Calculated properties

compound & system & method & remark & thermochemical threshold at 0 K [eV] \\
\hline
the gas-phase dissociative ionization e⁻ + MnCp(C2H4)(CO)2 → Mn(C2H4)(CO)2⁺ + Cp + 2 e⁻ & - & PBE0-D3(BJ)//ωB97X-D3(BJ) & not checked against measurements; the double hybrid and the other functionals disagree & 9.79 \\
gas-phase dissociative electron attachment e⁻ + VH(OEt)3 → VH(OEt)2⁻ + OEt & - & PBE0-D3(BJ)//ωB97X-D3(BJ) & not checked against measurements; a structure keeps a stray imaginary mode & 2.46 \\
the gas-phase dissociative ionization e⁻ + AsMe2(tBu) → AsMe2 + tBu⁺ + 2 e⁻ & - & B2GP-PLYP-D3(BJ)//ωB97X-D3(BJ) & not checked against measurements & 9.14 \\
gas-phase ion-pair formation e⁻ + SnH3(hmds) → SnH2(hmds)⁺ + H⁻ + e⁻ & hmds: bis(trimethylsilyl)amido & B2GP-PLYP-D3(BJ)//ωB97X-D3(BJ) & not checked against measurements & 9.04 \\
gas-phase dissociative ionization e⁻ + BMe2(CH2Ph) → BMe(CH2Ph) + CH3⁺ + 2 e⁻ & - & CCSD(T)//ωB97X-D3(BJ) & not checked against measurements & 14.23 \\
gas-phase dissociative electron attachment e⁻ + SeMePh → SePh⁻ + CH3 & - & r²SCAN-D4//ωB97X-D3(BJ) & not checked against measurements & 0.11 \\
the gas-phase dissociative electron attachment e⁻ + NbCl5(NCMe) → NbCl4(NCMe) + Cl⁻ & NCMe: acetonitrile & r²SCAN-D4//ωB97X-D3(BJ) & not checked against measurements & -0.50 \\
gas-phase ion-pair formation e⁻ + IrCp(CO)(thf) → IrCp(thf)⁻ (as loosely held pieces) + CO⁺ + e⁻ & thf: tetrahydrofuran & ωB97M-V//ωB97X-D3(BJ) & not checked against measurements; a ground state's spin is unsure & 16.70 \\